DFT results

Formula & Symmetry & System & lab value & Method & Remark & Result \\
\hline
Mg2VO3 & Immm & temperature: 300, grain: 20 & - & Boltzmann equation in r2SCAN+U & without scattering by spins & mean lattice thermal conductivity at 300 K by the Boltzmann equation in r2SCAN+U 34.84 W/(m K); lattice thermal conductivity in its worst direction at 300 K by the Boltzmann equation in r2SCAN+U 30.96 W/(m K); ratio of the best direction's lattice thermal conductivity to the worst's at 300 K by the Boltzmann equation in r2SCAN+U 1.26; mean lattice thermal conductivity in r2SCAN+U at 300 K in grains of 20 nm 11.2 W/(m K) \\
NiMn(CO3)2 & R-3 & temperature: 300 & - & Boltzmann equation in r2SCAN+U & without scattering by spins & mean lattice thermal conductivity at 300 K by the Boltzmann equation in r2SCAN+U 8.75 W/(m K); lattice thermal conductivity in r2SCAN+U at 300 K in the worst direction 8.00 W/(m K); ratio of the best direction's lattice thermal conductivity to the worst's at 300 K by the Boltzmann equation in r2SCAN+U 1.15 \\
RbCoMn2O6 & P-31m & temperature: 300 & - & Boltzmann equation in r2SCAN+U & without scattering by spins & mean lattice thermal conductivity at 300 K by the Boltzmann equation in r2SCAN+U 26.18 W/(m K); lattice thermal conductivity in r2SCAN+U at 300 K in the worst direction 1.58 W/(m K) \\
Mg15Ni14O32 & R32 & temperature: 300 & - & Boltzmann equation in r2SCAN+U & without scattering by spins & mean lattice thermal conductivity at 300 K by the Boltzmann equation in r2SCAN+U 9.51 W/(m K); lattice thermal conductivity in its worst direction at 300 K by the Boltzmann equation in r2SCAN+U 9.25 W/(m K); ratio of the best direction's lattice thermal conductivity to the worst's at 300 K by the Boltzmann equation in r2SCAN+U 1.08 \\
sodium cuprate(III) (NaCuO2) & Cmcm & temperature: 300 & - & Boltzmann equation in r2SCAN+U & - & mean lattice thermal conductivity at 300 K by the Boltzmann equation in r2SCAN+U 8.35 W/(m K); lattice thermal conductivity in r2SCAN+U at 300 K in the worst direction 3.96 W/(m K); ratio of the lattice thermal conductivity in r2SCAN+U at 300 K in the best direction to that in the worst 4.2; mean width of the phonons, as a share of their frequency, in r2SCAN+U at 300 K 2.7 %; share of the lattice thermal conductivity that is tunnelling between modes at 300 K by the Boltzmann equation in r2SCAN+U 5.16 % \\
Cu3MoO6 & Pa-3 & temperature: 300 & - & Boltzmann equation in r2SCAN+U & without scattering by spins & mean lattice thermal conductivity at 300 K by the Boltzmann equation in r2SCAN+U 1.63 W/(m K); lattice thermal conductivity in its worst direction at 300 K by the Boltzmann equation in r2SCAN+U 1.63 W/(m K); ratio of the best direction's lattice thermal conductivity to the worst's at 300 K by the Boltzmann equation in r2SCAN+U 1.00 \\
Zn2W3O8 & P6_3mc & temperature: 300, grain: 50 & - & Boltzmann equation in r2SCAN+U & - & mean lattice thermal conductivity at 300 K by the Boltzmann equation in r2SCAN+U 11.74 W/(m K); lattice thermal conductivity in its worst direction at 300 K by the Boltzmann equation in r2SCAN+U 6.86 W/(m K); ratio of the best direction's lattice thermal conductivity to the worst's at 300 K by the Boltzmann equation in r2SCAN+U 2.07; mean width of the phonons, as a share of their frequency, at 300 K by the Boltzmann equation in r2SCAN+U 1.09 %; share of the lattice thermal conductivity that is tunnelling between modes at 300 K by the Boltzmann equation in r2SCAN+U 1.98 %; mean lattice thermal conductivity in r2SCAN+U at 300 K in grains of 50 nm 4.6 W/(m K) \\
MnPdPt2O6 & Cmmm & temperature: 300, grain: 100 & - & Boltzmann equation in r2SCAN+U & without scattering by spins & mean lattice thermal conductivity at 300 K by the Boltzmann equation in r2SCAN+U 28.29 W/(m K); lattice thermal conductivity in its worst direction at 300 K by the Boltzmann equation in r2SCAN+U 19.52 W/(m K); ratio of the best direction's lattice thermal conductivity to the worst's at 300 K by the Boltzmann equation in r2SCAN+U 1.98; mean lattice thermal conductivity in grains of 100 nm at 300 K by the Boltzmann equation in r2SCAN+U 12.41 W/(m K) \\
mercurous tungstate (Hg2WO4) & C2/c & temperature: 300 & - & Boltzmann equation in r2SCAN+U+rVV10 & - & mean lattice thermal conductivity at 300 K by the Boltzmann equation in r2SCAN+U 2.28 W/(m K); lattice thermal conductivity in its worst direction at 300 K by the Boltzmann equation in r2SCAN+U 1.00 W/(m K); ratio of the best direction's lattice thermal conductivity to the worst's at 300 K by the Boltzmann equation in r2SCAN+U 4.06; mean width of the phonons, as a share of their frequency, at 300 K by the Boltzmann equation in r2SCAN+U 2.71 %; share of the lattice thermal conductivity that is tunnelling between modes at 300 K by the Boltzmann equation in r2SCAN+U 7.50 % \\
2H delafossite cuprous aluminate & - & temperature: 300, grain: 20 & CuAlO2 (delafossite, R-3m): thermal conductivity = 3.5 W/(m K) (298 K) & Boltzmann equation in r2SCAN+U & - & mean lattice thermal conductivity at 300 K by the Boltzmann equation in r2SCAN+U 63.10 W/(m K); lattice thermal conductivity in its worst direction at 300 K by the Boltzmann equation in r2SCAN+U 54.93 W/(m K); ratio of the best direction's lattice thermal conductivity to the worst's at 300 K by the Boltzmann equation in r2SCAN+U 1.45; mean width of the phonons, as a share of their frequency, at 300 K by the Boltzmann equation in r2SCAN+U 1.39 %; share of the lattice thermal conductivity that is tunnelling between modes at 300 K by the Boltzmann equation in r2SCAN+U 0.42 %; mean lattice thermal conductivity in r2SCAN+U at 300 K in grains of 20 nm 16.5 W/(m K) \\
MgNiO2 & R-3m & temperature: 300, grain: 20 & - & Boltzmann equation in r2SCAN+U & without scattering by spins & mean lattice thermal conductivity at 300 K by the Boltzmann equation in r2SCAN+U 25.80 W/(m K); lattice thermal conductivity in its worst direction at 300 K by the Boltzmann equation in r2SCAN+U 22.69 W/(m K); ratio of the best direction's lattice thermal conductivity to the worst's at 300 K by the Boltzmann equation in r2SCAN+U 1.21; mean lattice thermal conductivity in r2SCAN+U at 300 K in grains of 20 nm 9.7 W/(m K) \\
hexagonal perovskite barium nickelate & - & temperature: 300 & - & Boltzmann equation in r2SCAN+U+rVV10 & - & mean lattice thermal conductivity at 300 K by the Boltzmann equation in r2SCAN+U 16.52 W/(m K); lattice thermal conductivity in its worst direction at 300 K by the Boltzmann equation in r2SCAN+U 2.87 W/(m K); ratio of the best direction's lattice thermal conductivity to the worst's at 300 K by the Boltzmann equation in r2SCAN+U 15.28; mean width of the phonons, as a share of their frequency, at 300 K by the Boltzmann equation in r2SCAN+U 1.63 %; share of the lattice thermal conductivity that is tunnelling between modes at 300 K by the Boltzmann equation in r2SCAN+U 2.03 % \\
calcium metavanadate (CaV2O6) & C2/m & temperature: 300 & - & Boltzmann equation in r2SCAN+U & - & mean lattice thermal conductivity at 300 K by the Boltzmann equation in r2SCAN+U 4.19 W/(m K); lattice thermal conductivity in r2SCAN+U at 300 K in the worst direction 2.48 W/(m K); ratio of the lattice thermal conductivity in r2SCAN+U at 300 K in the best direction to that in the worst 2.8; mean width of the phonons, as a share of their frequency, in r2SCAN+U at 300 K 3.6 %; share of the lattice thermal conductivity that is tunnelling between modes at 300 K by the Boltzmann equation in r2SCAN+U 13.30 % \\
SrCu10O6 & Aea2 & temperature: 300 & - & Boltzmann equation in r2SCAN+U & - & mean lattice thermal conductivity at 300 K by the Boltzmann equation in r2SCAN+U 0.97 W/(m K); lattice thermal conductivity in its worst direction at 300 K by the Boltzmann equation in r2SCAN+U 0.84 W/(m K); ratio of the best direction's lattice thermal conductivity to the worst's at 300 K by the Boltzmann equation in r2SCAN+U 1.31; mean width of the phonons, as a share of their frequency, in r2SCAN+U at 300 K 3.8 %; share of the lattice thermal conductivity that is tunnelling between modes in r2SCAN+U at 300 K 43 % \\
CsCu3O2 & P-3m1 & temperature: 300 & - & Boltzmann equation in r2SCAN+U & - & mean lattice thermal conductivity at 300 K by the Boltzmann equation in r2SCAN+U 1.27 W/(m K); lattice thermal conductivity in its worst direction at 300 K by the Boltzmann equation in r2SCAN+U 0.50 W/(m K); ratio of the best direction's lattice thermal conductivity to the worst's at 300 K by the Boltzmann equation in r2SCAN+U 3.29; mean width of the phonons, as a share of their frequency, at 300 K by the Boltzmann equation in r2SCAN+U 3.97 %; share of the lattice thermal conductivity that is tunnelling between modes at 300 K by the Boltzmann equation in r2SCAN+U 12.15 % \\
TiW18O38 & P3 & temperature: 300, grain: 50 & - & Boltzmann equation in r2SCAN+U & - & mean lattice thermal conductivity at 300 K by the Boltzmann equation in r2SCAN+U 16.58 W/(m K); lattice thermal conductivity in its worst direction at 300 K by the Boltzmann equation in r2SCAN+U 16.24 W/(m K); ratio of the best direction's lattice thermal conductivity to the worst's at 300 K by the Boltzmann equation in r2SCAN+U 1.03; mean width of the phonons, as a share of their frequency, at 300 K by the Boltzmann equation in r2SCAN+U 0.66 %; share of the lattice thermal conductivity that is tunnelling between modes at 300 K by the Boltzmann equation in r2SCAN+U 4.59 %; mean lattice thermal conductivity in r2SCAN+U at 300 K in grains of 50 nm 4.1 W/(m K) \\